Simulation summary

According to LDA, Sb2O3 [Fd-3m] has a harmonic mean of the directional hole effective masses of 1.978 m0.
At the PBE level, PdNi6Cu2Sn3 intermetallic [P-3m1] (at 6 GPa) shows a D(E) averaged from about 0.4 eV below to about 0.4 eV above E_F of 0.569 states/eV per atom.
According to Stillinger-Weber (force field), ordered Hg0.5Zn0.5Se [P3m1] has an average volume per atom of 25 Å³/atom.
At the LDA level, gallium aluminum phosphide (GaAl2P3) [C222] (remark: doubtful) shows a CBM effective mass of 0.34 m0.